Ge (Fd-3m) with Zn on 3.12% of the Ge sites (1.4×10²¹ cm⁻³), periodic array of neutral dopants, at the undoped r2SCAN lattice, no spin-orbit coupling, conduction band edge taken at L by TASK on r2SCAN geometries (remark: not checked against measurements) => conduction band energy at the Γ point with respect to the CBM in the pristine host -0.077 eV, doping-induced change in the conduction valley offset EΓ − Ec 0.045 eV, position of the conduction band's Δ minimum (k = 0.81 ΓX) with respect to Ec before doping 0.439 eV, Δ-valley shift with respect to the CB edge due to doping (valley at 0.81 of Γ→X) -0.038 eV
the reaction RhCp(CO)2* → Rh(CO)2* + (Cp)* on Rh(211) precovered with 7.3 CO per nm², 1.78 nm² cell by harmonic transition-state theory on r2SCAN+rVV10//rev-vdW-DF2 (remark: the same calculation in rev-vdW-DF2 missed its lab check on clean surfaces' barriers; the barrier may be too high, as the path starts above the reactants' lowest state; the slab's lower magnetic state isn't used; may be too fast, as any rise to the separated fragments isn't counted) => base-10 logarithm of the forward reaction rate constant in s⁻¹ at 200 °C 4.1, base-10 logarithm of the forward reaction rate constant in s⁻¹ at 300 °C 5.6, base-10 logarithm of the forward reaction rate constant in s⁻¹ at 400 °C 6.5, log10(reaction probability per collision from the gas) at 300 °C, site blocking by the layer ignored 0.0